First-principles data

NiFeTa4 (I422, No. 97) by DFT (r2SCAN) → resistivity–mean free path product along the worst axis 14.7 ×10⁻¹⁶ Ω m²
Y4LaTe5 (Immm, No. 71) by r2SCAN+rVV10 → resistivity–mean free path product along the worst axis 17.3 ×10⁻¹⁶ Ω m²
Co2PS3 (P2_1, No. 4) by DFT (r2SCAN) → resistivity–mean free path product along the worst axis 110 ×10⁻¹⁶ Ω m², transport spin polarization 100 %
Au4AgSr2Si3 (P-4m2, No. 115) by DFT (r2SCAN) → resistivity–mean free path product along the worst axis 24.2 ×10⁻¹⁶ Ω m²
Pd9Nb2Sc (P4/mmm, No. 123) by DFT (r2SCAN) → resistivity–mean free path product along the worst axis 40.6 ×10⁻¹⁶ Ω m², transport spin polarization 35 %
MgSi (Pnma, No. 62) by DFT (r2SCAN) → resistivity–mean free path product along the worst axis 41.1 ×10⁻¹⁶ Ω m²
Sn2PtSr3 (Pnma, No. 62) by DFT (r2SCAN) → resistivity–mean free path product along the worst axis 108 ×10⁻¹⁶ Ω m²
hexagonal tungsten carbide by DFT (r2SCAN) → resistivity–mean free path product along the worst axis 31.2 ×10⁻¹⁶ Ω m²